HSE06 gives Al2RuCu (Fm-3m, No. 225) a bulk modulus B_0 of 172 GPa.

GGA-PBEsol gives V4WRu (Cmmm) a bulk modulus B_0 of 248 GPa.

GGA-PBEsol predicts that CuGaTeSe (Cc, No. 9) has a bulk modulus B_0 of 63 GPa.

MACE-MPA-0 (machine-learned potential) gives BiSbIn2O6 (Pmn21, No. 31) a bulk modulus B_0 of 117 GPa.

PET-MAD-S 1.6 (machine-learned potential) predicts that In2Ga2P3Sb (Amm2) has a bulk modulus B_0 of 62 GPa.

GFN1-xTB (tight binding) predicts that Ga4AlBAs6 (P3m1, No. 156) has a bulk modulus B_0 of 68 GPa.

MACE-MPA-0 (machine-learned potential) gives ordered Ta0.5Nb0.5W2 (Cmm2, No. 35) a bulk modulus B_0 of 293 GPa.

GGA-PBEsol predicts that Ti2TaCN2 (Imm2, No. 44) has a bulk modulus B_0 of 305 GPa.

GGA-PBEsol predicts that SrScSn (P4/nmm, No. 129) has a bulk modulus B_0 of 41 GPa.

AM05 gives Zn2SiO4 (I-42m, No. 121) a bulk modulus B_0 of 106 GPa.

GGA-PBEsol gives HfTa2Nb2 (C2/m) a bulk modulus B_0 of 170 GPa.

GGA-PBEsol predicts that ZrPtZn (Cmcm) has a bulk modulus B_0 of 166 GPa.

r²SCAN+rVV10 gives Sn2ZrS4Te2 (P3m1) a bulk modulus B_0 of 32 GPa.

GGA-PBEsol predicts that Ti2TaW3 (Cmmm) has a bulk modulus B_0 of 222 GPa.

GGA-PBEsol predicts that LaNi4In (F-43m, No. 216) has a bulk modulus B_0 of 137 GPa.

PET-OMat-S (machine-learned potential) gives ordered Hg0.375Zn0.625S (P3m1, No. 156) a bulk modulus B_0 of 59 GPa.

PET-MAD-S 1.6 (machine-learned potential) gives Ca4GaSn (P4/mmm, No. 123) a bulk modulus B_0 of 28 GPa.

GGA-PBEsol gives HfIrCuAl (F-43m, No. 216) a bulk modulus B_0 of 187 GPa.

GGA-PBEsol gives Ba4ZnAl (P4/mmm, No. 123) a bulk modulus B_0 of 15 GPa.

GGA-PBEsol predicts that KRbMg2Ag2Te4 (C222, No. 21) has a bulk modulus B_0 of 24 GPa.

r²SCAN+rVV10 predicts that Co5SbTe2 (I4/mmm, No. 139) has a bulk modulus B_0 of 56 GPa.

GGA-PBEsol gives BaCaBiTaO6 (R3, No. 146) a bulk modulus B_0 of 118 GPa.

PET-MAD-S 1.6 (machine-learned potential) gives In3PAs2 (Imm2) a bulk modulus B_0 of 59 GPa.

PET-OMAD-S (machine-learned potential) gives Cd2Hg2SSeTe2 (Cmm2, No. 35) a bulk modulus B_0 of 46 GPa.

PET-OMat-S (machine-learned potential) predicts that Y2GaC (R-3m, No. 166) has a bulk modulus B_0 of 65 GPa.

MACE-MPA-0 (machine-learned potential) predicts that TiW2NbC2 (Pm) has a bulk modulus B_0 of 277 GPa.

GGA-PBEsol predicts that Ga2AlAs2P (Cm) has a bulk modulus B_0 of 75 GPa.

rVV10 predicts that HfSn2S6 (R-3, No. 148) has a bulk modulus B_0 of 35 GPa.

LDA gives CaIrP (P-6m2, No. 187) a bulk modulus B_0 of 119 GPa.

vdW-DF2 predicts that YScB4 (Pmmm) (1 + 1 superlattice) has a bulk modulus B_0 of 162 GPa.

GGA-PBEsol gives CsCoO2 (P4/nmm, No. 129) (remark: not the ground state; doubtful: it relaxed to a cell whose proportions differ from the given one's by over 8%) a bulk modulus B_0 of 38 GPa.

LDA gives Pb2Cd2S3Te (Cm, No. 8) (remark: doubtful: it relaxed to a cell whose proportions differ from the given one's by over 8%) a bulk modulus B_0 of 59 GPa.